Computed values

(11-20)-oriented CrMoW surface [P3m1], 6.5 Å thick film | HSEsol+SOC (remark: doubtful: it includes the strain energy of another functional's geometry) | surface energy γ: 3.85 J/m2
SnZn2Se4 [I-4], substitutional vanadium on the Sn site, 1 of 5 replaced | HSE06 (remark: doubtful: it includes the strain energy of another functional's geometry) | ΔE_sub: -0.56 eV
fluorite-type In2Pt, Pb_Pt defect, 1 of 8 replaced | r2SCAN | length of lattice vector a: 6.497 Å | mean distance between the dopant and its 8 nearest neighbours: 3.046 Å | lattice volume change on a per-atom basis: 4.064 %
Hf5Ga2C3 [P-1], neutral Hf interstitial, 30-atom cell | SOGGA | D(E) averaged from about 0.4 eV below to about 0.4 eV above EF: 0.262 states/eV per atom
(111)-oriented NiRh3 surface [Pm-3m], 6.4 Å thick film | LDA (remark: doubtful: it includes the strain energy of another functional's geometry) | surface energy γ: 2.57 J/m2
beta-Nb2C, As_Nb defect, 1 of 18 replaced | HSE06 | D(E) averaged from about 0.4 eV below to about 0.4 eV above EF: 0.334 states/eV per atom
Nb2BaO6 [C2/m] | PBEsol | Voigt–Reuss–Hill shear modulus: 40.49 GPa | modulus of elasticity (Hill average): 105.3 GPa | Voigt-Reuss-Hill Poisson ratio ν_VRH: 0.301 | longitudinal acoustic velocity (polycrystalline average): 5.329 km s⁻¹ | transverse acoustic velocity vT in polycrystalline form: 2.845 km s⁻¹
WAlO4 [P21/c], (010) surface, 9.0 Å film | HISS (remark: doubtful) | theoretical band-gap energy: 0.49 eV
B5N4P [I-4m2] | GFN1-xTB (tight binding) | elastic modulus C13: 169.9 GPa | elastic modulus C33: 612.6 GPa | elastic modulus C44: 314.1 GPa | Voigt-Reuss-Hill Poisson ratio ν_VRH: 0.165 | Vickers hardness HV from an empirical formula: 41.14 GPa
NiRh4Ti3 [P4/mmm] | PBEsol (remark: doubtful: the average over energy may be far from the value at the Fermi level itself, and can even change the other way) | D(E) averaged from about 0.4 eV below to about 0.4 eV above EF: 0.882 states/eV per atom
Al3CuIr2Hf3 [P31m], Pt_Ir defect, 1 of 6 replaced | HSE06 (remark: doubtful: it includes the strain energy of another functional's geometry) | ΔE_sub: -0.15 eV
Al4Au3PdCa4Ge4 [R3m] | PET-MAD-S 1.6 (machine-learned potential) | Debye temperature ΘD from the average sound velocity: 274.6 K